First-principles data

According to PBE0-D3(BJ)//ωB97X-D3(BJ), the gas-phase electron-impact dissociative ionization GaH₂(NH₃) + e⁻ → NH₃⁺ + GaH₂ + 2e⁻ (remark: not checked against measurements) has a thermodynamic threshold energy at 0 K of 10.73 eV.
At the harmonic transition-state theory on rev-vdW-DF2 level, CHCHCCHCHC* → CCHCHCCHC* + H* on Ni(111) (remark: this method missed its lab check on barriers) shows a lg(k_fwd/s⁻¹) at 200 °C of 7.8, a lg(k_fwd/s⁻¹) at 300 °C of 8.9, a lg(k_fwd/s⁻¹) at 400 °C of 9.6 and a log10 of the reverse rate constant in s⁻¹ at 300 °C, per site at unit coverages of 8.0.
At the LAK on r2SCAN geometries level, a Ga atom (bonded to 4 O at 1.85 to 1.89 Å) (the lower in coupling of 2 such) in amorphous InGaZnO₄ quenched at 3 K/ps (defect-free, melt-quenched sample 5) (remark: such values missed their lab check; a learned potential made the glass) shows a NQCC C_Q for Ga-71 of -10.1 MHz.
According to ωB97M-V/C-PCM//B3LYP-D4, the aqueous cleavage of the Si-Ge bond of SiH3-GeH3 (a cluster model of SiGe) by OH⁻ (3 further explicit waters, etchant at 1 mol/L, associative path) (remark: this method missed its lab check; the change with temperature is unreliable; ωB97M-V's barriers for Ge and SiGe are far above those from measured etch rates) has a decadic logarithm of the Eyring–Polanyi rate per bond in s⁻¹ at 80 °C with etchant at 1 mol dm⁻³ of 4.6.
At the RPBE//r2SCAN+rVV10 level, the reaction HF(g) → HF(surface, split or whole) on initially clean MgO(100) with 8.5 adsorbed HF molecules per nm² (1.41 nm² supercell) (remark: not checked against measurements; a rebuilt layer, which a real surface needn't reach) shows a mean ΔE_rxn from zero up to this coverage of -1.38 eV and a coverage-averaged reaction energy, 5.7 nm⁻² → this coverage of -1.25 eV.
According to DD-PBE0 on HSE06 geometries, a Cl-for-N substitution in wurtzite AlN (P6₃mc, hexagonal) (charge +1, spin 1/2, about Cs symmetry, nucleus: Al with 3 N at 1.85 to 1.87 Å, 1 Cl at 2.46 Å and 2 Al at 2.59 to 2.60 Å, with the most spin) (remark: the isotropic part lacks core polarization) has an isotropic component of the aluminum-27 hyperfine interaction of 282 MHz and an axial part b of the aluminum-27 hyperfine interaction (A∥ = A_iso + 2b) of 34.9 MHz.
At the rev-vdW-DF2 level, Zr₃O (R3̄c, rhombohedral) shows an energy of a P6322 polymorph relative to this structure of 0.005 eV per atom and an energy of a R32 polymorph relative to this structure of 0.000 eV per atom.
At the LDA level, La,Ta-codoped polar orthorhombic Hf₀.₅Zr₀.₅O₂ (Pca2₁) with 12.5% La and 12.5% Ta on the cation sites (no applied stress, random alloy modelled by one Hf₁₂Zr₁₂La₄Ta₄O₆₄ SQS, single-domain, axis convention: 1 the longest axis, 3 parallel to P on the fluorite-referenced branch) (remark: not checked against measurements) shows an e33 of -2.12 C m⁻², an e31 of -2.53 C m⁻², an e32 of -1.61 C m⁻², an e15 of -0.12 C m⁻² and an e24 of 1.09 C m⁻².
At the r2SCAN level, AlRu (Pm3̄m, cubic) (pulled along [100] under a steady isostatic pressure of 8 GPa, otherwise free to deform, stress and strain zeroed after pressurization) shows a transverse strain along [010] at 15% tensile strain of -4.1 %, a transverse strain along [010] at 16.3% tensile strain of -4.5 %, a transverse strain along [010] at 17.5% tensile strain of -4.9 %, a transverse strain along [010] at 18.1% tensile strain of -5.1 %, a transverse strain along [010] at 18.8% tensile strain of -5.4 % and a transverse strain along [010] at 20% tensile strain of -5.9 %.
According to r2SCAN+rVV10//rev-vdW-DF2, Ti(N(CH3)2)2(NH3)Cl adsorbed on N/Ti-terminated TiN(100) (remark: the same calculation in rev-vdW-DF2 missed its lab check) has an E_form (ref. Ti(s), CH₄(g), NH₃(g), HCl(g), H₂(g)) of -1.81 eV.
At the PBEsol level, the Σ27 (552)[1-10] symmetric tilt grain boundary in bcc Nb (remark: not checked against measurements) shows an interfacial work of separation of 3.82 J/m².
According to r2SCAN+rVV10, ferroelectric t-BaTiO₃(001) (P4mm) between (001)-oriented platinum plates with no voltage across them (17 cation planes thick, ending in BaO, at -3% biaxial strain, fcc Pt strained to fit the film, single domain) (remark: not checked against measurements) has an average out-of-plane polar cation–anion displacement in the bulk of 0.24 Å.
At the r2SCAN-D4//ωB97M-V level, the gas-phase reaction Si(CH3)3(OC(CF3)(CHC(CF3)(O))) → Hhfac + Si(CH2)(CH3)2 (Hhfac: hexafluoroacetylacetone (enol)) (remark: the same calculation in ωB97M-V missed its lab check on main-group barriers; the saddle lies below the separated products) shows a single-step activation enthalpy at 298 K of 277.4 kJ mol⁻¹.
At the r2SCAN with HSE06 band edges level, an As-for-O substitution in ordered Hf₀.₅Zr₀.₅O₂ (P2₁, monoclinic) (ordered alloy structure, 2a position with a local environment of 2 Zr, 1 Hf and 1 O, site–neighbour distances averaging 2.21 Å) (remark: an unsure finite-size correction; the host's gap may be too narrow; this method missed its lab check) shows a (+7/+5) transition level above the valence band of 1.77 eV, a (+7/+5) transition level below the conduction band of 3.94 eV, a (+5/+3) transition level above the valence band of 2.14 eV and a (+5/+3) transition level below the conduction band of 3.56 eV.
At the rev-vdW-DF2//r2SCAN+rVV10 level, the reaction O-H* + MoO2(acac)2 → O-MoO2(acac)* + Hacac (MoO2(acac)2 = bis(acetylacetonato)dioxomolybdenum) on amorphous TiO2 with 4.1 OH per nm² (1.46 nm² cell) (remark: not checked against measurements; one patch of a glass that a learned potential made) shows a final-state energy with products adsorbed, relative to reactants at infinite separation of -1.39 eV, a net reaction energy with reactants and products at infinite separation of -0.61 eV, a ΔE_rxn (separated reactants → separated products, surface annealed) of -1.16 eV and an energy required to desorb the gaseous product of 0.78 eV.
According to HSE06, a Ni-for-La substitution in A-type La₂O₃ (remark: less sure for a partly filled d or f shell; r2SCAN misplaces the host's 4f levels; the host's gap may be too narrow; this method missed its lab check) has a (−2/−3) triple acceptor level above the valence band of 4.52 eV and a (−2/−3) triple acceptor level below the conduction band of 0.75 eV.
According to r2SCAN, the C-vacancy pair (C_N–V_N) in beta-Si₃N₄ (0 charge state, at the N site coordinated by 3 Si (1.73 Å) and the one coordinated by 3 Si (1.73–1.74 Å)) (remark: such values missed their lab check; the frozen core may make Si's shifts 10 to 20% too large) has an initial-state shift in Si 2p core-electron binding energy (ΔCEBE) from its perfect-crystal value, for a single atom 1.4 Å from the defect center of -0.25 eV, an initial-state shift in Si 2p core-electron binding energy (ΔCEBE) from its perfect-crystal value, for a single atom 2.0 Å from the defect center of 0.31 eV, an initial-state Si 2p core-level shift (CLS) in binding energy vs. pristine bulk, mean over 2 atoms 2.7 Å from the defect centre of -0.65 eV and an initial-state shift in Si 2p core-electron binding energy (ΔCEBE) from its perfect-crystal value, for a single atom 2.9 Å from the defect center of 0.28 eV.
At the r2SCAN with a full core hole level, an O atom (neighbours Zn at 2.02 Å (which has 4 O), In at 2.04 Å (5 O), Zn at 2.11 Å (5 O), In at 2.12 Å (6 O)) in amorphous In-Ga-Zn oxide (In:Ga:Zn = 4:2:3) (defect-free, quenched sample 1, 1 eV broadening, energy scale calibrated to ZnO's measured peak) (remark: such values missed their lab check; a learned potential made the glass) shows a position of the 5th of 5 absorption peaks at the O K edge of 546.6 eV.
At the r2SCAN level, the Sb-C pair (Sb_Si–Cᵢ) in diamond cubic Si (Fd3̄m, cubic) (charge -1, Cs symmetry, local vibrational mode: the 3rd highest of 3, mostly of atoms other than the defect's C) shows a mode frequency (harmonic) of 528 cm⁻¹ and a harmonic vibrational frequency (64-site supercell, single k-point) of 541 cm⁻¹.
At the r2SCAN+rVV10//rev-vdW-DF2 level, Ni₅P₄ (P6₃mc, hexagonal) (remark: not checked against measurements) shows a formation free energy at 200 °C with harmonic phonons, referenced to solid Ni and black phosphorus of -0.509 eV per atom, a formation free energy at 300 °C with harmonic phonons, referenced to solid Ni and black phosphorus of -0.507 eV per atom and a formation free energy at 400 °C with harmonic phonons, referenced to solid Ni and black phosphorus of -0.506 eV per atom.
According to RPBE//rev-vdW-DF2, the splitting of adsorbed SiClN(C(CH₃)(NCH₃))(CH₃) into surface-bound SiCl and N,N'-dimethylacetamidinate fragments on the NiSi(111) face terminated by both nickel and silicon (Me-amd: N,N'-dimethylacetamidinate) (remark: not checked against measurements) has a ΔrE for separately adsorbed species of -1.16 eV.
According to r2SCAN+rVV10, octafluorocyclobutane adsorbed on dried amorphous SiO2, with strained, exposed Si and 1.4 free OH per nm² (molecular adsorbate, areal density 0.69 nm⁻²) (remark: one small patch, and a learned potential made the glass; the surface is metastable, as it has a lower form) has a q_ads (Bader, net) of -0.04 e and an adsorption-induced vacuum level shift of -0.06 eV.
At the RPBE on r2SCAN geometries level, an Ag-for-N substitution in HfN (Fm3̄m, cubic) (remark: not checked against measurements) shows a heat of solution of silver (references: bulk Ag, N₂) of 7.95 eV.
According to ωB97M-V/SMD//B3LYP-D4, the Si(NH₂)(OH)₂-NH₂ + H₃PO₄ reaction in water (Si–N bond breaking, silicon nitride cluster model) (extra explicit waters: 3, etchant: 1 M, mechanism: associative, path: alternative to the lowest found) (remark: this method missed its lab check; ωB97M-V's Si-N barriers are far below those from measured etch rates) has an activation free energy at 25 °C (largest rise from the reactants or any earlier minimum) of 34.5 kJ mol⁻¹.
According to RPBE//rev-vdW-DF2, the reaction CCHCHCHCHC* → 2 CHCHC* on Si-terminated Mo3Si(110) (remark: not checked against measurements) has a ΔrE for separately adsorbed species of -0.74 eV.
According to LAK on r2SCAN geometries, an O atom (bonded to 4 In; 3.53 Å from the defect) at interstitial H (charge -1; as a hydroxyl; nearest metals In at 2.9 Å, In at 2.9 Å, In at 2.9 Å, In at 3.0 Å and In at 3.0 Å) in In₂O₃ in the amorphous phase (remark: such values missed their lab check; a learned potential made the glass; it may ionize in a larger cell; metals trap two of the electrons, and in HSE06 such forms are almost never as stable as charge +1; includes a lasting rearrangement of the glass) has a C_Q (e²qQ/h) of ¹⁷O of -1.81 MHz.
According to PBEsol, the band of the bend of OH bonded to two Al (the 3rd highest in wavenumber of 6 such; one mode per cell) on amorphous Al₂O₃ with a surface OH density of 7.2 nm⁻² (1.1 nm² surface cell) (remark: not checked against measurements; one small patch, and a learned potential made the glass; rough, from few k-points) has an integrated IR absorption intensity per cell, summed over both in-plane polarisations of 680 km/mol.
According to ωB97M-V//ωB97X-D3(BJ), gaseous Mo(NtBu)2 (name: bis(tert-butylimido)molybdenum) (remark: a ground state's spin is unsure) has a spin multiplicity of the lowest electronic state of 3.
At the r2SCAN-D4//ωB97X-D3(BJ) level, the gas-phase dissociative electron attachment e⁻ + SiF2(OSiMe3) → SiF2⁻ + OSiMe3 (remark: not checked against measurements) shows a thermodynamic threshold energy at 0 K of 3.35 eV.
According to HSE06, Lu,Ta-codoped polar orthorhombic ZrO₂ (Pca2₁) with 3.12% Lu and 3.12% Ta on the cation sites (no applied stress, random alloy modelled by one Zr₃₀LuTaO₆₄ SQS, single-domain, axis convention: 1 the longest axis, 3 parallel to P on the fluorite-referenced branch) (remark: not checked against measurements) has an e33 of -1.42 C m⁻², an e31 of -2.13 C m⁻², an e32 of -1.79 C m⁻², an e15 of -0.34 C m⁻² and an e24 of 0.65 C m⁻².
At the r2SCAN level, an O atom (bonded to 2 Ga and 1 Zn; 3.74 Å from the defect) at an O vacancy (charge +2; the missing O was bonded to 1 Ga and 2 Zn; nearest metals Zn at 2.4 Å, Zn at 2.6 Å, Ga at 2.8 Å, Ga at 3.4 Å and Ga at 3.4 Å) in amorphous In-Ga-Zn oxide (In:Ga:Zn = 1:3:2) (remark: such values missed their lab check; a learned potential made the glass) shows a C_Q (e²qQ/h) of ¹⁷O of 6.46 MHz and an EFG asymmetry parameter η of 0.39.
According to HSE06, a C-for-O substitution in tetragonal rutile SnO₂ (charge -1, spin 1/2, about C2v symmetry, nucleus: Sn with 5 O at 2.06 to 2.12 Å and 1 C at 2.08 Å, 2.08 Å from the atom with the most spin, mean of 3 alike) (remark: the isotropic part lacks core polarization) has a ¹¹⁹Sn isotropic hyperfine parameter of 664 MHz and an anisotropic ¹¹⁹Sn hyperfine coupling constant b (A∥ = a + 2b) of -13.1 MHz.